orthorhombic GeSi6C (space group Amm2)
functional: r2SCAN
density of states within about 0.4 eV of the Fermi level: 0.090 states/eV per atom

tetragonal MoNi2Cu intermetallic (space group P4/mmm), zinc incorporated on the nickel sublattice, substitution level 1/16
functional: vdW-DF3-opt1
density of states within about 0.4 eV of the Fermi level: 0.757 states/eV per atom

rhombohedral chromium tin oxide CrSnO2 (space group R-3m), neutral oxygen-site vacancy, 28-atom supercell
functional: r2SCAN
density of states within about 0.4 eV of the Fermi level: 0.143 states/eV per atom
spin polarisation near the Fermi level: 4.28 %
net spin moment of the cell: 20.57 μB
largest spin moment on one atom: 2.608 μB

tetragonal Sr2CaPt4Ga3 intermetallic (space group P-4m2)
functional: r²SCAN-L
density of states within about 0.4 eV of the Fermi level: 0.489 states/eV per atom

rhombohedral TiNb2Ru4Al intermetallic (space group R-3m), neutral niobium-on-titanium antisite defect, 32-atom supercell
functional: r²SCAN+SOC
density of states within about 0.4 eV of the Fermi level: 0.591 states/eV per atom

trigonal niobium tungsten molybdenum selenide Nb2WMoSe8 (space group P3m1), neutral niobium-site vacancy (site 2 of 2), 36-atom supercell
functional: r2SCAN
density of states within about 0.4 eV of the Fermi level: 0.354 states/eV per atom

tetragonal Sc2Pd2Pb intermetallic (space group P4/mbm)
functional: SCAN+rVV10
density of states within about 0.4 eV of the Fermi level: 0.462 states/eV per atom

orthorhombic Mg2PdGa8 intermetallic (space group Cmmm), lead incorporated on the gallium sublattice (site 1 of 3), substitution level 1/24
functional: PBEsol
density of states within about 0.4 eV of the Fermi level: 0.366 states/eV per atom

monoclinic Al3InB4As8 (space group Cm), sulfur incorporated on the arsenic sublattice (site 6 of 8), substitution level 1/24
functional: TM
density of states within about 0.4 eV of the Fermi level: 0.124 states/eV per atom

orthorhombic Zr5Zn2Sn intermetallic (space group Fmmm)
functional: HSE06
density of states within about 0.4 eV of the Fermi level: 1.072 states/eV per atom

trigonal CaPdIn intermetallic (space group P31m), neutral hydrogen interstitial, 27-atom supercell
functional: HSE06
density of states within about 0.4 eV of the Fermi level: 0.421 states/eV per atom

orthorhombic Mg4NiZn intermetallic (space group Fmmm), gold incorporated on the magnesium sublattice (site 2 of 2), substitution level 1/16
functional: GAM
density of states within about 0.4 eV of the Fermi level: 0.417 states/eV per atom

hexagonal GaTi4GeN2 (space group P-6m2), zinc incorporated on the gallium sublattice, substitution level 1/4
functional: rev-vdW-DF2
density of states within about 0.4 eV of the Fermi level: 0.501 states/eV per atom

hexagonal VNbCSn (space group P-6m2), neutral niobium-site vacancy, 32-atom supercell
functional: r2SCAN
density of states within about 0.4 eV of the Fermi level: 0.640 states/eV per atom

orthorhombic Ba2In5Al3 intermetallic (space group C222)
functional: r2SCAN
density of states within about 0.4 eV of the Fermi level: 0.259 states/eV per atom

cubic Cu3AsSe4 (space group P-43m), silicon incorporated on the arsenic sublattice, substitution level 1/8
functional: EV93
density of states within about 0.4 eV of the Fermi level: 0.460 states/eV per atom